crystal, symmetry, theory, result
intermetallic CaGa2Al4, Cmmm, r2SCAN meta-GGA, Ga quadrupolar coupling constant C_Q (absolute value) 5.88 MHz; highest NQR transition frequency for Ga 2.98 MHz
C16H17ClO2Sn, Cc, r2SCAN+rVV10 shifted to the HSE06 gap, "principal index of refraction at λ = 589 nm with vibration direction 18° from c 1.73; n (E ∥ b, λ = 589 nm) 1.76; index of refraction at 23° to the a-axis for a wavelength of 589 nm 1.79"
cesium yttrium thorium sulfide Cs3Y2ThS6, C2/m, r2SCAN+rVV10, reflectance (λ = 450 nm) 15 %; reflectance (λ = 550 nm) 12 %; reflectance (λ = 633 nm) 10 %; reflectance (λ = 650 nm) 9 %
K2HgPdBr6, P21/c, r2SCAN+rVV10, energy above hull (E_hull) 18 meV per atom; cohesive energy E_c 2.66 eV atom⁻¹; density ρ 4.64 g/cm^3; formation energy per atom including spin-orbit coupling -1.068 eV atom⁻¹
manganese nickel rhodium nitride MnNi2RhN, P4/mmm, r2SCAN meta-GGA, net spin moment 0.08 μB/atom
rubidium bismuth antimonide Rb6BiSb, P-6m2, HSE06 hybrid DFT, theoretical E_g^dir 0.58 eV; theoretical SOC-corrected band gap 0.16 eV; theoretical smallest direct gap including spin–orbit coupling (SOC) 0.20 eV
C7H2Br2FN, P2_1/c, r2SCAN+rVV10, electron DOS mass m_de 4.7 mₑ; electron effective density of states (Nc) at 300 K 2.6e+20 cm⁻³; ΔE to next CB 0.00 eV; hole effective mass 3.9 mₑ; DOS effective mass m*_DOS (holes) 3.7 mₑ; effective density of states for holes at T = 300 K 1.8e+20 cm⁻³
intermetallic La2Pd9Sn4, P-3m1, r2SCAN meta-GGA, mean Bader charge on lanthanum atoms 1.60 e; mean Bader charge on palladium atoms -0.56 e; mean Bader charge on tin atoms 0.46 e
intermetallic BaPtAgSn2, P4/nmm, r2SCAN meta-GGA, mean Bader charge on barium atoms 1.29 e; mean Bader charge on platinum atoms -1.34 e; mean Bader charge on silver atoms -0.42 e; mean Bader charge on tin atoms 0.24 e
lithium uranium hafnium selenide Li2UHf2Se6, C2/m, r2SCAN meta-GGA, mean Bader charge on lithium atoms 0.91 e; mean Bader charge on uranium atoms 1.80 e; mean Bader charge on hafnium atoms 1.98 e; mean Bader charge on selenium atoms -1.26 e
intermetallic Sc2MnIn, P4/mmm, r2SCAN meta-GGA, net spin moment 0.76 μB/atom
HfInSbO6, P-31c, r2SCAN meta-GGA, nearest-neighbour Sb–O distance 1.99 Å; nearest-neighbour Hf–O distance 2.08 Å; nearest-neighbour In–O distance 2.21 Å